[r²SCAN+SOC] Tl2In3Br3I2 (space group #12) (remark: doubtful: it includes the strain energy of another functional's geometry): formation energy referenced to the C2/m phases of Tl5Br3I2 and In5Br3I2 = 1.010 meV per atom